Crystal  System  Functional  Remark  Initial-state Ga 1s binding-energy shift (relative to its element's mean in the defect-free film) [eV]  Initial-state Ga 1s binding-energy shift (relative to the same atom without the defect) [eV]
amorphous Ga-Zn oxide (Ga:Zn = 2:1)  Ga atom (bonded to 5 O; 3.90 Å from the defect) at interstitial H (charge -1; as H on metal; nearest metals Ga at 1.6 Å, Zn at 1.8 Å, Zn at 3.0 Å, Ga at 3.4 Å and Ga at 3.4 Å)  r²SCAN  not checked against measurements; a learned potential made the glass; usually not the lowest form at this charge; without the cell's charged background, about 0.2 eV higher per unit of positive charge; with the core hole its sign may differ  0.13  0.05
amorphous InGaO_x (In/Ga = 1/5)  Ga atom (bonded to 4 O; to 5 O without the defect; 2.16 Å from the defect) at an O vacancy (charge 0; the missing O was bonded to 2 In and 2 Ga; nearest metals Ga at 1.0 Å, Ga at 2.2 Å, In at 2.2 Å, In at 2.8 Å and Ga at 3.2 Å)  r²SCAN  not checked against measurements; a learned potential made the glass; with the core hole its sign may differ  0.71  0.45
amorphous oxide with a metal composition of In:Ga:Zn = 3:2:1  Ga atom (bonded to 4 O; 3.99 Å from the defect) at an O vacancy (charge 0; the missing O was bonded to 2 In, 1 Ga and 1 Zn; nearest metals In at 1.7 Å, Ga at 1.8 Å, Zn at 2.2 Å, In at 2.4 Å and In at 3.4 Å)  r²SCAN  not checked against measurements; a learned potential made the glass; with the core hole its sign may differ  0.10  0.14
amorphous GaZnO_x (Ga/Zn = 5/1)  Ga atom (bonded to 5 O; to 4 O without the defect; 3.48 Å from the defect) at an O vacancy (charge +2; the missing O was bonded to 3 Ga; nearest metals Ga at 1.8 Å, Ga at 1.9 Å, Ga at 2.6 Å, Ga at 3.2 Å and Ga at 3.3 Å)  r²SCAN  not checked against measurements; a learned potential made the glass; includes a lasting rearrangement of the glass; without the cell's charged background, about 0.2 eV higher per unit of positive charge; with the core hole its sign may differ  0.05  0.03
amorphous oxide with a metal composition of In:Ga:Zn = 1:2:1  Ga atom (with a share of the trapped electrons; neighbours O at 1.92, 1.92 and 1.99 Å; nearest metal In at 2.72 Å; 2.61 Å from the defect) at interstitial H (charge -1; as a hydroxyl; nearest metals Ga at 2.3 Å, Ga at 2.4 Å, In at 2.5 Å, Ga at 2.6 Å and In at 2.9 Å)  r²SCAN  not checked against measurements; a learned potential made the glass; metals trap two of the electrons, and in HSE06 such forms are almost never as stable as charge +1; includes a lasting rearrangement of the glass; without the cell's charged background, about 0.2 eV higher per unit of positive charge; with the core hole its sign may differ  0.56  0.42
amorphous InGaO_x (In/Ga = 1/1)  Ga atom (bonded to 4 O; to 5 O without the defect; 2.26 Å from the defect) at an O vacancy with one H 2.4 Å away (charge -1; as H on metal; the missing O was bonded to 1 In and 2 Ga; the metals nearest to the vacant site are Ga at 1.3 Å, In at 1.9 Å, Ga at 2.2 Å, Ga at 3.6 Å and In at 3.6 Å)  r²SCAN  not checked against measurements; a learned potential made the glass; metals trap two of the electrons, and in HSE06 such forms are almost never as stable as charge +1; without the cell's charged background, about 0.2 eV higher per unit of positive charge; with the core hole its sign may differ  0.23  0.20
amorphous In-Ga oxide (In:Ga = 1:2)  Ga atom (neighbours O at 1.86, 1.88, 1.89 and 2.05 Å; H at 1.70 Å; nearest metal Ga at 2.78 Å; 1.7 Å from the defect) at an O vacancy holding one H (charge +1; as H on metal; the missing O was bonded to 1 In and 3 Ga; nearest metals Ga at 1.9 Å, Ga at 1.9 Å, Ga at 2.2 Å, In at 2.3 Å and Ga at 3.4 Å)  r²SCAN  not checked against measurements; a learned potential made the glass; without the cell's charged background, about 0.2 eV higher per unit of positive charge; with the core hole its sign may differ  0.23  0.46
amorphous In-Ga-Zn oxide (In:Ga:Zn = 1:4:1)  Ga atom (bonded to 5 O; to 4 O without the defect; 3.27 Å from the defect) at interstitial H (charge -1; as H on metal; nearest metals Ga at 1.6 Å, Ga at 1.6 Å, Ga at 2.5 Å, Ga at 3.1 Å and Ga at 3.3 Å)  r²SCAN  not checked against measurements; a learned potential made the glass; usually not the lowest form at this charge; includes a lasting rearrangement of the glass; without the cell's charged background, about 0.2 eV higher per unit of positive charge; with the core hole its sign may differ  0.00  0.00
InGaZnO4 (amorphous, quench rate = 270 K/ps)  Ga atom (bonded to 4 O; 3.77 Å from the defect) at interstitial H (charge +1; as a hydroxyl; nearest metals Zn at 2.6 Å, In at 2.6 Å, In at 2.7 Å, Zn at 2.9 Å and Ga at 3.2 Å)  r²SCAN  not checked against measurements; a learned potential made the glass; includes a lasting rearrangement of the glass; without the cell's charged background, about 0.2 eV higher per unit of positive charge; with the core hole its sign may differ  -0.40  -0.21
amorphous Ga2O3  Ga atom (bonded to 4 O; 3.12 Å from the defect) at interstitial H (charge +1; as a hydroxyl; nearest metals Ga at 2.5 Å, Ga at 2.5 Å, Ga at 2.7 Å, Ga at 2.9 Å and Ga at 3.1 Å)  r²SCAN  not checked against measurements; a learned potential made the glass; without the cell's charged background, about 0.2 eV higher per unit of positive charge; with the core hole its sign may differ  0.15  0.25
amorphous oxide with a metal composition of In:Ga:Zn = 1:3:2  Ga atom (bonded to 4 O; 3.66 Å from the defect) at an O vacancy holding two H (charge 0; as two H on metals; the missing O was bonded to 2 Ga and 2 Zn; nearest metals Zn at 1.9 Å, Ga at 2.0 Å, Ga at 2.1 Å, Zn at 2.4 Å and Zn at 3.4 Å)  r²SCAN  not checked against measurements; a learned potential made the glass; with the core hole its sign may differ  -0.03  0.06
amorphous oxide with a metal composition of In:Ga:Zn = 2:3:1  Ga atom (bonded to 5 O; 2.68 Å from the defect) at interstitial H (charge -1; as a hydroxyl; nearest metals Zn at 2.4 Å, In at 2.5 Å, In at 2.5 Å, Ga at 2.7 Å and Ga at 2.7 Å)  r²SCAN  not checked against measurements; a learned potential made the glass; metals trap two of the electrons, and in HSE06 such forms are almost never as stable as charge +1; without the cell's charged background, about 0.2 eV higher per unit of positive charge; with the core hole its sign may differ  0.60  0.19
amorphous GaZnO_x (Ga/Zn = 1/2)  Ga atom (bonded to 4 O; 3.12 Å from the defect) at interstitial H (charge -1; as H on metal; nearest metals Ga at 1.5 Å, Ga at 2.6 Å, Zn at 2.9 Å, Zn at 3.0 Å and Ga at 3.1 Å)  r²SCAN  not checked against measurements; a learned potential made the glass; usually not the lowest form at this charge; includes a lasting rearrangement of the glass; without the cell's charged background, about 0.2 eV higher per unit of positive charge; with the core hole its sign may differ  -0.07  -0.02
amorphous In-Ga oxide (In:Ga = 2:1)  Ga atom (neighbours O at 1.90, 1.93, 1.94 and 2.06 Å; H at 1.57 Å; nearest metal Ga at 3.04 Å; 1.57 Å from the defect) at an O vacancy holding one H (charge -1; as H on metal; the missing O was bonded to 1 In and 2 Ga; nearest metals In at 1.5 Å, Ga at 2.1 Å, Ga at 2.1 Å, In at 3.2 Å and Ga at 3.4 Å)  r²SCAN  not checked against measurements; a learned potential made the glass; the structure isn't a minimum in HSE06; it may ionize in a larger cell; metals trap two of the electrons, and in HSE06 such forms are almost never as stable as charge +1; without the cell's charged background, about 0.2 eV higher per unit of positive charge; with the core hole its sign may differ  -0.18  -0.23
amorphous GaZnO_x (Ga/Zn = 1/5)  Ga atom (neighbours O at 1.83, 1.85 and 1.90 Å; H at 1.65 Å; nearest metal Ga at 3.09 Å; 1.65 Å from the defect) at an O vacancy holding one H (charge +1; as H on metal; the missing O was bonded to 1 Ga and 2 Zn; nearest metals Ga at 1.8 Å, Zn at 1.9 Å, Zn at 2.4 Å, Zn at 3.3 Å and Zn at 3.6 Å)  r²SCAN  not checked against measurements; a learned potential made the glass; without the cell's charged background, about 0.2 eV higher per unit of positive charge; with the core hole its sign may differ  0.63  0.79